DFT results

Crystal  Symmetry  Case  Functional  Remark  Result  measured
InGaAlSb3  P3m1  -  DFT-PBE  doubtful  arithmetic mean of the Voigt and Reuss shear moduli 21.31 GPa; Young's modulus E in the Hill approximation 54.94 GPa; C11 72.88 GPa; C12 35.27 GPa; C13 22.23 GPa; C33 85.15 GPa  -
Te5 Tl2  #87  -  PET-OMat-S (machine-learned potential)  -  ΔHf -0.1 eV per atom  -
Ge4 Si3  #160  -2.4% biaxial strain in the (0001) plane  PET-MAD-S 1.6 (machine-learned potential)  -  volume 21 Å^3/atom  -
alpha-cristobalite-like carbon dioxide  #92  -3.6% biaxial strain in the (001) plane, other dimensions held  DFT-PBEsol  -  mean nearest-neighbour distance 1.373 Å; shortest O–X distance (X in the first shell) 1.373 Å; maximum first-shell O–neighbour separation r_max 1.393 Å  -
Ni1 Zr2  #140  at 4.5 GPa  DFT-PBEsol  -  electronic density of states near the Fermi level (within about 0.2 eV) 0.984 states/eV per atom; temperature of fusion (T_fus) 1411 K  Ni1 Zr2 (CuAl2 type (C16), I4/mcm) at ambient pressure: melting point 1440 K
Co1 Pd1 Ru1 Si6  #156  -  DFT-PBE  -  crystal density 5.461 g/cm3; mean nearest-neighbour distance 2.367 Å; lattice parameter a 3.825 Å; c-axis lattice parameter 10.44 Å; ⟨d⟩ from the Pd site to its 8 NNs 2.531 Å  -
Hf1 O6 Sr2 Zr1  #127  +2.4% biaxial strain in the (001) plane, other dimensions held  DFT-PBE  -  theoretical Eg 3.7 eV  -
LaBiAl2O6  P4/mmm  -  WC  -  volume 11 Å^3/atom  -